We ran optB88-vdW on C12O12Ru4S4 (I-43m) (remark: doubtful) and found that its conduction-band effective mass is 3.85 m_e.
When AgAl3As2Se2 (P-4m2) is calculated with WC, the conduction-band effective mass is 0.12 m_e.
When Bi2Te3 (C2) is calculated with TASK, the conduction-band effective mass is 0.15 m_e. Experimentally, Bi2Te3 (tetradymite, R-3m) has an electron mass of 0.58 m_e (density-of-states).
When In2AlTeSe2 (Cm) (biaxially strained by -2% in the (001) plane) is calculated with DFT (LDA), the conduction-band effective mass is 0.14 m_e.
We ran HSE06+D3 on C9H11NO3 (P1) and found that its conduction-band effective mass is 2.46 m_e.
We ran PBEsol+D3 on InB6As7 (R3) and found that its conduction-band effective mass is 0.32 m_e.
We ran TASK on C8H6O2 (P21/c) (remark: doubtful) and found that its conduction-band effective mass is 5.80 m_e.
When Cd2HgZnS4 (Pm) is calculated with DFT (LDA), the conduction-band effective mass is 0.08 m_e.
We ran DFT-r2SCAN on LiIn5S4Se4 (P-42m) and found that its conduction-band effective mass is 0.19 m_e.
When LuAgMo2O8 (P-3m1) is calculated with r2SCAN+SOC (remark: doubtful), the conduction-band effective mass is 2.55 m_e.
We ran DFT-r2SCAN on C5H4N2O3S2 (P-1) (under biaxial strain of -3.6% in the (001) plane, other dimensions fixed) and found that its conduction-band effective mass is 2.09 m_e.
When SnGeSi4N8 (I-4) is calculated with DFT-PBEsol, the conduction-band effective mass is 0.43 m_e.
We ran MS2 on Sn3Si3N8 (C2) and found that its conduction-band effective mass is 0.25 m_e.
When Rb2Pb2AsP (R3m) (on the lattice of Cs2Pb2AsP) is calculated with DFT-r2SCAN, the conduction-band effective mass is 0.32 m_e.
We ran r2SCAN+D3(BJ) on C4Br2F6Te (C2/c) (at 1.5 GPa) (remark: doubtful) and found that its conduction-band effective mass is 3.03 m_e.
When KClF6 (R-3m) (+0.8% biaxial strain in the (11-20) plane) is calculated with DFT-PBEsol (remark: doubtful: two programs disagree under PBEsol), the conduction-band effective mass is 1.87 m_e.
When CsPH (P1) is calculated with DFT-PBEsol, the conduction-band effective mass is 0.53 m_e.
We ran DFT (LDA) on Al3GaO4 (C2) (biaxially strained by +2% in the (001) plane) (remark: doubtful) and found that its conduction-band effective mass is 0.94 m_e.
We ran optPBE-vdW on C20H8N2S4 (P21) (under 6 GPa) and found that its conduction-band effective mass is 5.93 m_e.
We ran SCAN on zinc-blende CdS and found that its conduction-band effective mass is 0.15 m_e. When CdS (phase not stated) is measured, the electron mass is 0.2 m_e (isotropic).
When Mg2Sn2SiO8 (C2/m) is calculated with DFT-PBEsol, the conduction-band effective mass is 0.32 m_e.
When Ga2Te5 (I4/m) (uniaxial strain ε = +3% along [100]) is calculated with DFT-PBEsol, the conduction-band effective mass is 0.16 m_e.
We ran r2SCAN+D3(BJ) on O (C2/m) (under 1.5 GPa) (remark: doubtful) and found that its conduction-band effective mass is 1.24 m_e.
We ran rev-vdW-DF2 on GeBiSbTe4 (Cm) (remark: doubtful: the gap is so narrow that the bands may be inverted) and found that its conduction-band effective mass is 0.18 m_e.